First-principles data

| Formula | System | Functional | Remark | Result |
|---|---|---|---|---|
| clean cobalt (0001) surface | reaction Ru(EtCp)2 → C14H17Ru* + H* (by C-H scission; Ru(EtCp)2 = bis(ethylcyclopentadienyl)ruthenium) at a full inhibitor layer of trimethoxy(propyl)silane (bound by Si(nPr)(OMe)3 → SiC6H15O3* + ½ H2; 1.4 per nm²), 1.47 nm² surface unit cell | r2SCAN+rVV10 | an unconfirmed saddle; the inhibitors move aside, over an unknown barrier | reacting C-H distance at the transition state 1.56 Å; reacting H-Co distance at the transition state 1.56 Å; reacting C-Co distance at the transition state 1.98 Å |
| clean tungsten (110) surface | reaction Al(iBu)3 → C12H26Al* + H* (by C-H scission; Al(iBu)3 = triisobutylaluminium) at a full inhibitor layer of (dimethylamino)trimethylsilane (bound by SiMe3(NMe2) → SiC5H14N* + ½ H2; 2.0 per nm²), 1.48 nm² surface unit cell | r2SCAN+rVV10 | the inhibitors move aside, over an unknown barrier | reacting C-H distance at the transition state 1.49 Å; reacting H-W distance at the transition state 2.12 Å; reacting C-W distance at the transition state 2.46 Å |
| Ru(0001), with a quarter layer of O in hcp hollows (2×2) | reaction Hf(NMe2)4 → C8H23HfN4* + H* (by C-H scission, on the surface's metal atoms; Hf(NMe2)4 = tetrakis(dimethylamido)hafnium) at a full inhibitor layer of aniline (bound by aniline → C6H6N* + ½ H2; 4.0 per nm²), 1.76 nm² cell | r2SCAN+rVV10 | - | reacting C-H distance at the transition state 1.68 Å; reacting H-Ru distance at the transition state 2.55 Å; reacting C-Ru distance at the transition state 3.83 Å |
| clean copper (111) surface | reaction Ru(dmpd)2 → C14H21Ru* + H* (by C-H scission; Ru(dmpd)2 = bis(2,4-dimethylpentadienyl)ruthenium) at a full inhibitor layer of aniline (bound by aniline → C6H6N* + ½ H2; 5.4 per nm²), less one molecule per cell,, 1.48 nm² surface unit cell | r2SCAN+rVV10 | - | reacting C-H distance at the transition state 1.80 Å; reacting H-Cu distance at the transition state 2.19 Å; reacting C-Cu distance at the transition state 3.22 Å |
| clean molybdenum (110) surface | reaction InCp → C5H4In* + H* (by C-H scission; InCp = (cyclopentadienyl)indium) at a full inhibitor layer of aniline (bound by aniline → C6H6N* + ½ H2; 2.6 per nm²), 1.54 nm² surface unit cell | r2SCAN+rVV10 | an unconfirmed saddle; the inhibitors move aside, over an unknown barrier | reacting C-H distance at the transition state 1.26 Å; reacting H-Mo distance at the transition state 1.92 Å; reacting C-Mo distance at the transition state 2.45 Å |